According to r²SCAN, K3NpO4(O2)2 [P21/c, monoclinic] has a formation energy of -1.77 eV atom⁻¹.

According to r²SCAN, the V-Ir-Ga compound V12IrGa3 [Pmmm, orthorhombic] has a formation energy of -0.32 eV atom⁻¹.